Computed values

crystal  space group  case  method  result
ordered Ta0.125Nb0.875P  #35  O-for-P substitution (site 3 of 5), 12.5% O-doped  PBEsol+DMFT  largest paramagnetic-state d-shell local moment at long times 0.090 μB; largest instantaneous d-shell moment m_inst 1.715 μB
Au4Bi4O4Se3S  Imm2  -  DFT (PBEsol)  calculated bandgap energy 0.00 eV
MgMoO6Te  -  vanadium-for-Mo substitution in a sheet, 1 of 4 replaced  DFT (r2SCAN)  a-axis lattice constant 4.972 Å; b-axis length 5.259 Å; vertical distance between the top and bottom atoms 7.638 Å; ⟨dNN⟩ (dopant site, 4-fold coordination) 1.735 Å; ΔA_atom/A_atom -1.366 %
Al3CoPd2  #123  Fe-for-Co substitution, 1 of 4 replaced  DFT (PBEsol)  ΔE_sub 0.25 eV